Computed values

| Formula | Symmetry | Case | Theory | Remark | Result | experiment |
|---|---|---|---|---|---|---|
| trigonal yttrium monoaluminate | P3m1 | - | PBE | - | enthalpy of formation -2.98 eV atom⁻¹ | YAlO3 (perovskite, Pnma): formation enthalpy -1813.4 kJ/mol (298 K) |
| tetragonal magnesium zinc oxide MgZn2O3 | I-4m2 | - | SevenNet-l3i5 (machine-learned potential) | - | lowest zone-center optical phonon frequency (negative if imaginary) 117.7 cm^-1 | - |
| ordered In0.5Ga0.5S | - | 2D slab, on the lattice of InGaSe2 | MACE-MPA-0+D3(BJ) (machine-learned potential) | without LO-TO splitting | top zone-centre optical mode 282 cm^-1 | - |
| rhombohedral zinc silicon nitride | R3m | - | PBE | - | lowest zone-center optical phonon frequency (negative if imaginary) 165.3 cm^-1 | - |
| tetragonal strontium hafnium zirconium oxide Sr2HfZrO6 | P4/mmm | - | PBEsol | - | cell length a 4.114 Å; c 8.231 Å; ρ_calc 6.447 g/cm³; average nearest-neighbor distance 2.222 Å; minimum distance from Hf to its nearest neighbors 2.044 Å; distance from hafnium to the furthest atom in its first coordination sphere 2.057 Å | - |
| cubic indium mononitride | F-43m | -3% biaxial strain in the (001) plane | PBE | - | lowest zone-center optical phonon frequency (negative if imaginary) 436.4 cm^-1 | - |
| trigonal intermetallic CoPtCu | P3m1 | +0.8% biaxial strain in the (0001) plane | EAM (force field) | - | E(ε) − E(0) 1.501 meV atom⁻¹; mean in-plane stress σ∥ (positive = tensile) 2.391 GPa | - |
| orthorhombic lanthanum dititanate | Cmc2_1 | -1.5% biaxial strain in the (010) plane, other dimensions held | r2SCAN+D3(BJ)-ATM | - | calculated band gap 3.24 eV | unstrained La2Ti2O7 (P21): optical gap 4.0 eV |
| orthorhombic ordered Ge0.875Si0.125 | Pmm2 | +1.5% biaxial strain in the (100) plane | PBEsol | - | cell length a 3.975 Å; b 8.117 Å; c 5.728 Å; ρ_calc 4.820 g/cm³; average nearest-neighbor distance 2.451 Å; minimum distance from Si to its nearest neighbors 2.432 Å | - |
| monoclinic intermetallic Cu7Zn | P2/m | -3% uniaxial strain along [100] | MACE-MPA-0 (machine-learned potential) | - | cell volume per atom 12.2 Å^3/atom | - |
| rhombohedral CdZnTeSe | R3m | - | GLLB-SC | - | CBM effective mass 0.10 mₑ | - |
| MgGe2PbO5 | P3m1 | at 0.5 GPa | rVV10 | - | cell length a 3.358 Å; c 13.72 Å; ρ_calc 5.660 g/cm³; average nearest-neighbor distance 2.121 Å; minimum distance from Mg to its nearest neighbors 1.939 Å; distance from magnesium to the furthest atom in its first coordination sphere 1.939 Å | - |